First-principles data

## AlTi2N [P63/mmc], (10-10) cleavage, MAX-phase structure, a corrugated cut whose sides interlock by 0.86 Å, with Al outermost on both sides
r2SCAN results
remark: this cut was chosen for its relaxed work, and a flat one may break fewer bonds
energy per unit area to pull the two half-crystals rigidly apart by 1.05 Å: 2.500 J/m²
energy per unit area to pull the two half-crystals rigidly apart by 1.4 Å: 3.025 J/m²
energy per unit area to pull the two half-crystals rigidly apart by 1.9 Å: 3.424 J/m²
energy per unit area to pull the two half-crystals rigidly apart by 2.6 Å: 3.711 J/m²
energy per unit area to pull the two half-crystals rigidly apart by 3.6 Å: 3.915 J/m²
rigid separation energy in the large-separation limit: 4.043 J/m²

## Cu [Fm-3m], cleavage along a (111) plane doped with Ag at Cu sites, silver sheet concentration 2.01/nm², equivalent to 1 in every 9 primitive planar cells, neutral supercell, split at an interlayer distance of 2.06 Å
r2SCAN results
rigid separation energy in the large-separation limit: 3.007 J/m²

## Ru [P63/mmc], cleavage along a (0001) plane doped with Ga at Ru sites, gallium sheet concentration 3.95/nm², equivalent to 1 in every 4 primitive planar cells, neutral supercell, split at an interlayer distance of 2.13 Å
r2SCAN results
remark: r2SCAN probably overstates the clean faces' magnetism
energy per unit area to pull the two half-crystals rigidly apart by 2.2 Å: 4.586 J/m²
rigid separation energy in the large-separation limit: 5.013 J/m²